Computed values

[r2SCAN ΔSCF] a-InGaZnO4 model prepared by cooling at 3 K/ps, metal with a share of the trapped electrons at interstitial H (charge -1; with two electrons trapped on metals) (remark: not checked against measurements; a learned potential made the glass; some sites may ionize in a larger cell; some sites aren't minima in HSE06; most sites include a lasting rearrangement of the glass; most sites are probably less stable than at charge +1): scatter (1σ) of the core-level In 3d binding-energy shift (over 28 sites where that is In) = 0.33 eV